Calculated properties

According to HISS, WTiSi2 in Imm2 has an electronic DOS in a window of about ±0.2 eV centered on the Fermi energy of 0.250 states/eV per atom and a mean Fermi speed of 7.254 10⁵ m/s.

At the HSE03+SOC level, Sc2TiN2 in R-3m shows an electronic DOS in a window of about ±0.2 eV centered on the Fermi energy of 0.354 states/eV per atom.

According to r²SCAN, W2RuAg in Cmmm has an electronic DOS in a window of about ±0.2 eV centered on the Fermi energy of 0.597 states/eV per atom, a ħω_p (directional average) of 5.823 eV and a product of resistivity and electron mean free path, averaged over directions of 9.408 10⁻¹⁶ Ω m².

At the r²SCAN level, Ru5GeSi4 in P4/mmm (remark: doubtful: the k-mesh, or the interpolation on it, may be too coarse) shows an electronic DOS in a window of about ±0.2 eV centered on the Fermi energy of 0.096 states/eV per atom.